| crystal | system | theory | remark | ε(+2/+1) − E_VBM, In₀.₅Ga₀.₅As [eV] | ε(+2/0) − E_VBM, In₀.₅Ga₀.₅As [eV] |
|---|---|---|---|---|---|
| As vacancy with added Cl near the interface of Al₂O₃ on cation-terminated In₀.₅Ga₀.₅As(001) | 2.0 Å into the In₀.₅Ga₀.₅As from interface 1, its upper cation-terminated (001) face against Al₂O₃ | r2SCAN meta-GGA | one site in one model; one charge is only metastable; the same calculation in HSE06 missed its lab check | 0.67 | 0.38 |